First-principles data

When the reaction Hf(CH3O)(MeCp)* → Hf(MeCp)* + CH3O* on Hf/N-terminated HfN(100) is calculated with r2SCAN+rVV10//rev-vdW-DF2 (remark: this method puts whole depositions too far uphill), the reaction energy for separately adsorbed reactants and products is 0.97 eV.
When a freestanding Hf₀.₅Zr₀.₅O₂ membrane with (100) faces and 6 cation layers, derived from the antipolar orthorhombic Pbca polymorph (top and bottom each with 1 extra O as peroxide per 27 Å² cell, alternating atomic layers of Hf and Zr, (hkl) in the 10.0 × 5.2 × 5.1 Å setting) is calculated with r2SCAN+rVV10 (remark: the same calculation in HSE06 missed its lab check; the k-mesh can miss a band edge), the depth of the bulk valence band maximum below the average of the two surface vacuum levels is 7.83 eV.
We ran r2SCAN with semicore states on an In atom (bonded to 4 O at 2.06 to 2.15 Å) in a-In–Ga–Zn–O with cation ratio In:Ga:Zn = 10:1:1 (quenched sample no. 6, free of defects) (remark: such values missed their lab check, which had only other elements; a learned potential made the glass) and found that its C_Q(¹¹⁵In) is 346 MHz.
We ran hybrid DFT (HSE06) on a-HfO₂/a-In₂O₃ interface with a nearby oxygen vacancy (site in the amorphous In₂O₃ film, 3.7 Å off interface 1, CN = 3 (In)) (remark: one site in one model) and found that its total spin magnetization in charge state 0 is 0.00 Bohr magnetons and its d_min(In–In) across the vacancy, q = 0 is 2.93 Å.
We ran r2SCAN+rVV10 on the reaction Ge-S + H2S → Ge-SH + H-S of one molecule with one Ge-S bond in GeS₂ in the amorphous state (min. found across such bonds) (remark: this method missed its lab check on reaction energies; a learned potential made the glass; the attacked bond doesn't fully break) and found that its ΔEr with respect to the isolated gas molecule and the empty glass host (exothermic if < 0) is -0.93 eV.
When bismuth on the tantalum site in Ta₅N₆ (tantalum nitride) (P6₃/mcm, #193) (lowest-energy inequivalent site) is calculated with RPBE on r2SCAN geometries (remark: not checked against measurements), the dissolution energy of Bi with elemental bulk Bi and Ta as reference states is 6.30 eV.
We ran PBEsol on HSE06 geometries on substitutional nickel in cubic diamond (carbon) (-2 charge state, spin-1, near-C_3v symmetry) and found that its total spin population on the C atoms is 1.07 electrons and its total spin population on the Ni atoms is 0.93 electrons.
We ran hybrid DFT (HSE06) on Hg on Ti's site in rutile TiO2 (P42/mnm) (charge -1, spin 1/2, about Ci symmetry, nucleus: O with 2 Ti at 1.93 to 1.94 Å and 1 Hg at 2.13 Å, 2.13 Å from the atom with the most spin, mean of 2 alike) (remark: this charge is never the stable one) and found that its p-orbital spin population in the atom's PAW sphere is 0.196 electrons.
When an F atom (in F2Si; bonded to Si; one of 2 alike) of reacted SiF2 (turned into CH3F2Si (with CH3 from the slab, on Si)) on α-cristobalite SiO2(101) with 2.4 OSiMe3 and 2.4 OH per nm² (coverage 0.61 per nm²) is calculated with HSE06 ΔSCF on r2SCAN+rVV10 geometries (remark: its lab check passed, but had no case like this; one of several forms of this termination; other products may be lower), the F 1s BE (vs. E_vac of the adsorbate-free surface, one-point calibration to experiment) is 691.27 eV.
We ran r2SCAN+rVV10//rev-vdW-DF2 on solid Hf(C14H25N2)2(NMe2)2 (C14H25N2 has SMILES CC(=NC1CCCCC1)[N-]C1CCCCC1) (hypothetical molecular crystal built by substitution into the Zr analogue's structure, P21/c, 4 f.u. per primitive cell) (remark: the same calculation in rev-vdW-DF2 missed its lab check on differences between like compounds) and found that its static-lattice sublimation energy is 188.3 kJ/mol and its approximate solid-to-gas enthalpy change at 298 K (static energy change − 2RT) is 183.4 kJ/mol.
We ran r2SCAN+rVV10 on the band of the symmetric Ga-C stretch of CH2 bonded to C and Ga (2 modes per cell) at the reacting site after the step O-H* + GaEt3 → O-GaEt2* + C2H6 on OH-covered monoclinic HfO₂(-111) (2.3 terminal OH nm⁻², 2.3 bridging OH nm⁻²) (1.3 nm² supercell) (remark: such values missed their lab check in r2SCAN+rVV10; the product may have lower forms; less sure, as it couples to atoms that were held) and found that its harmonic band position averaged over modes with intensities as weights is 504 1/cm and its harmonic band position after H → D exchange is 463 1/cm.
When migration of the N atom deeper into tetragonal MoSi₂ at its Si-terminated (112) surface (nitrogen at 1.2 atoms per nm², moving from its lowest energy minimum at depths up to 2.15 Å to its lowest at depths of 2.15 to 4.3 Å) is calculated with r2SCAN+rVV10 on rescaled rev-vdW-DF2 geometries (remark: not checked against measurements; not the effective barrier, as the route passes a lower minimum that would trap the atom), the energy of the saddle point relative to the starting site, without zero-point energy is 1.43 eV.
When K on Sn's site next to interstitial H in alpha-SnO (P4/nmm) (charge 0) is calculated with DFT (r2SCAN), the Bader charge of one O atom 0.9 Å from the defect center is -1.32 e, the Bader charge of one Sn atom 2.5 Å from the defect center is 1.30 e, the mean QTAIM charge q(O) of 2 atoms 2.6 Å from the centre of the defect is -1.31 e, the mean QTAIM charge q(Sn) of 2 atoms 2.6 Å from the centre of the defect is 1.31 e, the Bader charge of one O atom 3.0 Å from the defect center is -1.32 e and the Bader charge of one O atom 3.1 Å from the defect center is -1.32 e.
We ran rev-vdW-DF2 with HSE06 band edges on silver on the germanium site in α-quartz germanium dioxide (μi = μi(pure element) for every species) (remark: not checked against measurements) and found that its formation energy with the Fermi level at midgap is 7.73 eV and its defect charge state q (EF at midgap) is -1 e.
We ran harmonic transition-state theory on rev-vdW-DF2 on the reaction AlH3(N(CH3)3)* → AlH3* + N(CH3)3* on Mo(110) precovered with 2.9 (CH3)3CN per nm² (1.75 nm² surface supercell) (remark: this method missed its lab check on clean surfaces' barriers; only an estimate, as no saddle converged; may be too fast, as any rise to the separated fragments isn't counted) and found that its log10 of the unblocked reaction probability per gas-surface encounter at 300 °C (no blocking by the layer) is 0.0.
We ran DD-PBE0 on HSE06 geometries on niobium on the tin site complexed with zinc on the tin site in tetragonal rutile tin dioxide (spin-1/2 center with charge 0, near-Cs symmetry) and found that its total spin population on the Nb atoms is 0.00 electrons, its total spin population on the O atoms is 1.02 electrons, its total spin population on the Sn atoms is -0.01 electrons and its total spin population on the Zn atoms is 0.00 electrons.